Task: estimate the r2SCAN result for La6NiZn5 [Immm].
Answer: real part of the dielectric function at 633 nm -3.0 and absorptive part ε2 of the complex permittivity for 633 nm light 22

Q: What does r2SCAN give for Ge4IrPt3Sr2 [P-4m2] (remark: metallic, and in good metals electrons carry most of the heat)?
A: The ratio of bulk to shear moduli (K/G) is 2.59, the longitudinal sound velocity vL is 4.07 km s⁻¹, the shear sound velocity is 2.05 km s⁻¹, the average speed of sound is 2.30 km s⁻¹, the Debye temperature θD is 256 K and the amorphous limit of the lattice thermal conductivity is 0.63 W/(m·K).

Q: What does r2SCAN+rVV10 give for Rb2Na2TeSe [P4mm]?
A: The m* of holes parallel to the (001) plane is 1.1 m0 and the mh* along c is 20 m0.

Q: What does r2SCAN give for Zr3Ag [Pm-3n]?
A: The CIELAB lightness L* is 85, the CIELAB a* is 0.00, the CIELAB b* is 5 and the chroma in the CIE L*a*b* colour space is 5.